DFT results

compound & symmetry & system & functional & remark & result \\
\hline
monoclinic ZrO2 & P21/c & Sc on Zr's site next to Ti on Zr's site, charge 0, spin 1/2, about C1 symmetry, nucleus: O with 3 Zr at 2.06 to 2.23 Å, 2.59 Å from the atom with the most spin & DD-PBE0 on HSE06 geometries & a lower, rearranged state exists & isotropic ¹⁷O HFCC -17.2 MHz; axial component of the ¹⁷O hyperfine tensor, (A∥ − A$_{iso}$)/2 -16.7 MHz; ¹⁷O nuclear quadrupole coupling e²Qq/h -2.07 MHz; spin-up minus spin-down electron count in the atom's Voronoi cell 0.099 electrons \\
oxygen vacancy with incorporated fluorine near the interface between amorphous HfO$_2$ and the amorphous In$_3$GaZn$_2$O$_8$ beneath it & - & z = 0.1 Å into amorphous HfO$_2$, with z = 0 at interface 1 & HSE06 & one site in one model; a lower state of another sort isn't counted; a lower structure may be missing; not checked against measurements & E$_b$ (positive if bound) vs. interstitial F 5.7 Å into amorphous HfO$_2$, E$_F$ at the valence band maximum of amorphous In$_3$GaZn$_2$O$_8$ 0.21 eV \\
amorphous indium gallium zinc oxide with an atomic ratio of In:Ga:Zn = 3:2:1 & - & Zn atom (bonded to 5 O at 2.00 to 2.12 Å), defect-free, melt-quenched sample 4 & r2SCAN with semicore states & such values missed their lab check; a learned potential made the glass; the sign means little, as η is near 1 & ⁶⁷Zn quadrupolar coupling constant C_Q 14.9 MHz \\
a-In-Ga-O (cation ratio In:Ga = 1:2) & - & O atom (bonded to 1 In and 2 Ga; 2.51 Å from the defect) at interstitial H (charge -1; as H on metal; nearest metals Ga at 1.6 Å, Ga at 2.0 Å, Ga at 2.9 Å, Ga at 3.0 Å and In at 3.1 Å) & LAK on r2SCAN geometries & such values missed their lab check; a learned potential made the glass; usually not the lowest form at this charge & C_Q(¹⁷O) 4.98 MHz \\
gaseous V(C10H21O)3O (C10H21O has SMILES CC(C)(C)C(C)([O-])C(C)(C)C) & - & from the crystal with space group C2/c, 4 formula units per primitive cell, an ordered model of a disordered crystal & rev-vdW-DF2 & - & dipole moment 0.99 D; average V-O bond distance 1.732 Å \\
β-Si3N4 & P63/m & interstitial H next to interstitial H, net spin 1 μB at charge -1 and 0 μB at charge -2, in a metastable form at charge -2 & HISS & one charge is never the lowest (negative U); a lower electronic state was found; the pair isn't bound at some charges; such values missed their lab check & emission linewidth at 0 K for hole capture by the -2 charge state 0.85 eV \\
rutile germanium(IV) oxide & - & complex formed by a N atom occupying an O lattice site and a F atom occupying an O lattice site, charge +1, spin 1/2, about C2v symmetry, nucleus: Ge with 4 O at 1.81 to 1.89 Å, 1 N at 1.89 Å and 1 F at 2.07 Å, 1.89 Å from the atom with the most spin, mean of 2 alike & r2SCAN on HSE06 geometries & - & ⁷³Ge quadrupolar coupling constant 43.3 MHz; spin-up minus spin-down electron count in the atom's Voronoi cell -0.009 electrons \\
homogeneous gas-phase protolytic reaction between W(CH$_3$)$_5$Cl and HCl producing W(CH$_3$)$_4$Cl$_2$ and CH$_4$ & - & - & ωB97X-D3(BJ) & - & activation entropy at 298 K and 1 bar relative to the separated reactants on the singlet surface -170.5 J/(mol K); zero-point energy of the singlet transition state relative to the separated reactants 8.7 kJ mol⁻¹ \\
dissociation of adsorbed CHOH to adsorbed CH and OH on Sc/Si-terminated ScSi(010) (c < a < b setting) & - & - & rev-vdW-DF2 & - & TS C···O distance (bond cleavage) 1.81 Å; ν‡ (magnitude of the imaginary frequency, fixed slab) 403 cm-1; transition-state net Bader charge of the adsorbate -1.43 e; zero-point energy correction to the forward activation energy -0.05 eV \\
zinc-doped Hf$_{0.5}$Zr$_{0.5}$O$_2$ in the polar Pca2_1 phase, Zn on 3.12% of cation sites with compensating V_O on 1.56% of O sites & - & (111) film, +2% epitaxial strain, one Zr$_{16}$Hf$_{15}$ZnO$_{63}$ SQS supercell & PBEsol & not checked against measurements & orientationally averaged static dielectric constant, clamped cell 27.2; out-of-plane static dielectric constant at fixed strain 25.6; ε$_∞$ (mean) 5.27; static dielectric tensor component ε$_{11}$ at fixed strain, with 1 along the long axis a 22.5; static dielectric constant along b at fixed strain 29.6; static dielectric constant along the polar c axis at fixed strain 29.4 \\
CaMgSi$_2$O$_6$ with an amorphous structure & - & one H2O molecule, most favorable site in one cell, center to nearest glass atom 2.38 Å before insertion, shortest contact after insertion 1.68 Å for H–O & PBE0-D3(BJ) on r2SCAN+rVV10 geometries & not checked against measurements; a learned potential made the glass; bonds of the glass change; for the intact gas, which may also react with the glass & binding energy of the dissolved species in the host (free gas as zero, negative if bound) -1.24 eV \\
the reaction MoO2* → MoO* + O* on Mo(110) precovered with 7.1 C per nm² & - & 1.12 nm² cell & rev-vdW-DF2 & this method missed its lab check on clean surfaces' barriers; the layer has a lower arrangement that the search missed; the surface itself rearranges; the search may have missed a lower arrangement of the layer; may include a further rebuilding of the surface; the clean surface's value is doubtful & transition-state energy relative to that on the clean surface, both referenced to the gas phase -0.03 eV \\
aminated (001)-oriented monoclinic HfO$_2$ with surface densities of 3.8 nm⁻² for bridging NH$_2$ and 3.8 nm⁻² for bridging OH & - & surface O atom (bonded to 2 Hf, and to C of the adsorbate; accepting an H bond from O; 0.3 Å below the adsorbate-free surface's top heavy atom) beside intact adsorbed CO2, coverage 0.95 × 10¹⁴ cm⁻² & HSE06 ΔSCF on r2SCAN+rVV10 geometries & its lab check passed, but had no case like this; the surface is metastable, as it has a lower form; at best metastable, as a reacted form is lower & binding energy E$_b$ of the oxygen 1s level with respect to the vacuum level of the surface without adsorbates (calibrated to one measured line) 536.18 eV; O 1s binding energy shift relative to the substrate peak 1.49 eV \\
HfF$_4$(100) with one added HfF$_4$ unit & - & reaction Hf* + 4 F* + 4 Si(CH3)3(OCH3)(g) → Hf(OCH3)4(g) + 4 SiF(CH3)3(g) at the added Hf atom (originally bonded to 6 F), 1.52 nm² slab cell & ωB97M-V//r2SCAN+rVV10 & r2SCAN+rVV10 missed its lab check on which materials etch & overall reaction energy per removed atom 1.88 eV \\
clean Ru(0001) surface & - & band of the torsion of CH3 bonded to N (the higher in wavenumber of 2 such; 6 modes per cell) at the reacting site after the step Ta(NMe2)5 → Ta(NMe2)4* + NMe2*, 1.0 nm² per periodic cell & r2SCAN+rVV10 & not checked against measurements; the product may have lower forms & surface-normal component of the infrared intensity per cell 0.3 km/mol \\
bare C54-TiSi2(001) & - & surface Ti atom (bonded to 8 Si, and to Cl of the adsorbate; 0.1 Å above the adsorbate-free surface's top heavy atom) beside reacted SiH3Cl (split into SiH3 (on Si and Ti) and Cl (on Ti)), coverage 0.64 per nm² & RPBE ΔSCF on r2SCAN+rVV10 geometries & its lab check passed, but had no case like this; the thin slab distorts; the surface is metastable, as it has a lower form; other products may be lower & Ti 2p3/2 binding energy shift relative to the substrate peak 0.78 eV \\
glassy Ga$_2$O$_3$ & - & O atom (bonded to 3 Ga; 3.58 Å from the defect) at an O vacancy (charge +2; the missing O was bonded to 3 Ga; nearest metals Ga at 2.2 Å, Ga at 2.5 Å, Ga at 2.5 Å, Ga at 3.0 Å and Ga at 3.6 Å) & r2SCAN & such values missed their lab check; a learned potential made the glass & C_Q(¹⁷O) 4.46 MHz; quadrupolar asymmetry parameter η$_Q$ 0.68 \\
otherwise bare GaAs(110) & - & reaction H* + H* → H2(g) (recombinative desorption) at two bonded surface atoms (In-H and As-H), in-plane supercell area 1.35 nm² & transition-state theory on RPBE//r2SCAN+rVV10 & r2SCAN+rVV10 missed its lab check on barriers; a higher saddle may lie on the way & log10(k/s⁻¹) at 400 °C 3.6; log10(k/s⁻¹) at 550 °C 5.3; log10(k/s⁻¹) at 700 °C 6.6 \\
homogeneous gas-phase protolytic reaction between BF$_2$CH$_3$ and HF producing BF$_3$ and CH$_4$ & - & - & ωB97M-V//ωB97X-D3(BJ) & - & ΔH of reaction at 298 K -124.2 kJ mol⁻¹; Gibbs free energy of reaction at 100 °C and 1 bar -113.7 kJ mol⁻¹; Gibbs free energy of reaction at 200 °C and 1 bar -110.9 kJ mol⁻¹; Gibbs free energy of reaction at 300 °C and 1 bar -107.9 kJ mol⁻¹; Gibbs free energy of reaction at 400 °C and 1 bar -104.8 kJ mol⁻¹ \\
a-Ga-Zn-O (cation ratio Ga:Zn = 1:1) & - & O atom (of a hydroxyl; neighbours Ga at 1.89 Å (which has 4 O), Zn at 2.01 Å (4 O), Zn at 2.25 Å (4 O); H at 1.011 Å; 1.01 Å from the defect) at interstitial H (charge +1; as a hydroxyl; nearest metals Ga at 2.3 Å, Zn at 2.4 Å, Zn at 2.5 Å, Ga at 2.7 Å and Ga at 2.8 Å) & LAK on r2SCAN geometries & such values missed their lab check; a learned potential made the glass; the sign means little, as η is near 1 & C_Q(¹⁷O) 4.31 MHz; quadrupolar asymmetry parameter η$_Q$ 0.90 \\
gaseous ScH(iPr)2 & - & name: hydridodiisopropylscandium & ωB97M-V//ωB97X-D3(BJ) & - & weight of Sc-centered 3d orbitals in the rearranged anion's excess-electron orbital 42 %; weight of Sc-centered 4s orbitals in the rearranged anion's excess-electron orbital 29 %; contribution from outside the free atoms' occupied shells to the added electron's orbital in the rearranged anion 23 %; excess-electron orbital RMS radius, rearranged anion 2.2 Å \\
clean (110) facet of RuAl & - & ordered monolayer of the carboxylic acid C19H38O2 (R-COOH → RCOO* + ½ H2, R = octadecyl), 2-molecule cell, 5.32 molecules/nm² & optB88-vdW on rev-vdW-DF2 geometries & this kind of calculation missed its lab check; r2SCAN+rVV10's magnetism here may be an artefact; such changes were mostly too negative; noisy by about 0.05 eV & work function change upon coating -1.55 eV \\
α-quartz silicon(IV) oxide & P3$_2$21 & oxygen divacancy, spin-polarized, total moment 1 μB at charge state +1 and 0 μB at charge state 0, not the lowest-energy structure but a metastable one at charge state +1 & DD-r2SCAN & one charge is never the lowest (negative U); such barriers missed their lab check, and real ones can be far lower & Marcus barrier for hole capture in charge state 0 0.14 eV \\
isolated W adatom on W(110) with 0.25 ML of Zr substituted into the surface layer & - & - & r2SCAN+rVV10 & not checked against measurements; the added element's arrangement is assumed & lowest hopping diffusion barrier 2.528 eV \\
adsorbed Re cluster of size n = 2 on Ag(111) & - & putative global minimum, unreacted with the surface & RPBE & the same calculation in r2SCAN+rVV10 missed its lab check & per-atom dissociation energy of the supported cluster into isolated adatoms 1.49 eV; reaction energy for cluster(N) → cluster(N−1) + isolated adatom, all adsorbed 2.97 eV; E/atom above the bulk metal 4.12 eV; binding energy per atom relative to free atoms (positive = bound) 2.93 eV \\
reaction MoBr$_4$* + Si* → MoBr$_3$* + SiBr* on Si-terminated Mo$_3$Si(110) precovered with 17.7 Si per nm² & - & slab cell with a surface area of 1.35 nm² & harmonic transition-state theory on r2SCAN+rVV10//rev-vdW-DF2 & the same calculation in rev-vdW-DF2 missed its lab check on clean surfaces' barriers; the surface itself rearranges; the barrier may be too high, as the path starts above the reactants' lowest state; the search may have missed a lower arrangement of the layer; a lower path, on which other bonds change too, may exist; the barrier may be too low, as DFT didn't follow the whole path; DFT didn't follow the whole path & log10 of the forward rate constant in s⁻¹ at 200 °C, per site at unit coverages 2.1; log10 of the forward rate constant in s⁻¹ at 300 °C, per site at unit coverages 4.0; log10 of the forward rate constant in s⁻¹ at 400 °C, per site at unit coverages 5.3 \\
MgZn7Se8 & F-43m & interstitial P, an ordered alloy & DD-RSH-CAM & a lower state may be missing; a further charge may be stable; this method missed its lab check & lowest stable charge state q -1 e \\
rutile SnO2 & P42/mnm & Mn on Sn's site, charge 0, spin 3/2, about D2h symmetry, nucleus: Mn with 6 O at 1.94 to 1.96 Å, part of the defect and with the most spin & DD-PBE0 on HSE06 geometries & - & spin-up minus spin-down electron count in the atom's Voronoi cell 3.052 electrons \\
hexagonal MoP (molybdenum monophosphide) & P$\bar{6}$m2 & Pd diffusing by the vacancy mechanism, on the P sublattice, in a pair with one P vacancy & RPBE on r2SCAN geometries & not checked against measurements & binding energy of the solute–vacancy pair (positive values mean binding) 0.05 eV \\
H diffusion along the coincidence interface of Ru(0001) with bcc Ta(110) & - & matched at 6:5 surface cells, rotated by 19.5°, Ta strained by 0.2% and -1.8% & RPBE & the same calculation in r2SCAN missed its lab check; an idealized interface; the defect probably lies lower away from the interface; a lower state lies just beyond the searched zone & energy difference between interstitial H and the most stable state of H there 0.00 eV \\
cubic GaN (gallium mononitride) & F$\bar{4}$3m & tensile loading in the [100] direction, uniaxial stress state & r2SCAN & - & true stress at 30% tensile strain 66.8 GPa; true stress at 32.5% tensile strain 70.2 GPa \\
Pd diffusion along the Σ5(210)[001] STGB in fcc Rh & - & - & PBEsol & the same calculation in r2SCAN missed its lab check & relative energy of substitutional Pd, referenced to the most stable Pd state there 0.00 eV; E(Pd_Rh + V_Rh pair) − E(most stable Pd state there) 1.27 eV; energy penalty for Pd as an interstitial or interstitialcy relative to its most stable state there 1.22 eV \\